Simulation summary

| formula | space group | case | method | remark | result |
|---|---|---|---|---|---|
| NiV2O6 | Amm2 | (010) surface, 5.3 Å film | r2SCAN+rVV10 | - | net magnetic moment 0.22 μB/atom |
| Cu₄HfY | P4/mmm | - | SevenNet-l3i5 (machine-learned potential) | - | elastic constant C44 34.60 GPa; Poisson's ratio (Hill average) 0.365 |
| Al₇Co₃Cu₄ | P4/mmm | - | PBEsol+DMFT | - | largest lasting moment of a d shell in the paramagnet 0.291 μB; largest instantaneous moment of a d shell 1.323 μB |
| Ir₃Zn | P6̄m2 | neutral vacancy on the Ir sublattice (next to 9 Ir and 3 Zn), 36-atom cell | SOGGA | - | density of states within about 0.4 eV of the Fermi level 1.008 states/eV per atom |
| Fe3GaAl | R-3m | (10-11) surface, 8.3 Å film | PBEsol+DMFT | - | largest lasting moment of a d shell in the paramagnet 1.944 μB; largest instantaneous moment of a d shell 2.385 μB |
| Ca₂CuGe₃Zn₄ | C222 | - | r²SCAN | - | density of states within about 0.4 eV of the Fermi level 0.244 states/eV per atom |
| FeO₆Sb₂ (1 0 0) surface | P4₂/mnm | 4.7 Å film | r²SCAN | doubtful: the result may have an error that comes from the set-up or the analysis | largest spin moment on one atom 3.741 μB |
| Al₂Co₂Ti | I4/mmm | Sn on the Al site, 1 in 10 | r²SCAN | doubtful: it includes the strain energy of another functional's geometry | substitution energy 0.94 eV |
| CdHg₂Mg₂S₈Zn₃ | Pm | - | MACE-MPA-0 (machine-learned potential) | - | shear modulus (Hill average) 19.82 GPa; Young's modulus (Hill average) 53.16 GPa; highest zone-centre vibration of the computed cell 335.8 cm⁻¹; energy of mixing from MgHgZn2S4 and MgHgCd2S4 in the R3m structure 2.603 meV/atom; Poisson's ratio (Hill average) 0.341; longitudinal speed of sound in a polycrystal 4.271 km/s |
| Co₅Ga₂Mn | I4/mmm | - | HISS | - | density of states within about 0.2 eV of the Fermi level 0.343 states/eV per atom; spin polarisation near the Fermi level -34.77 %; largest spin moment on one atom 3.803 μB |
| Co₄Fe₃Ni | P4̄m2 | - | r²SCAN | - | volume 11.2 Å³/atom |
| Br₂I₄PtRb₂ | I4/mmm | - | HSE06 | - | calculated widest gap near the Fermi level 1.224 eV; calculated gap between filled and empty levels 1.224 eV |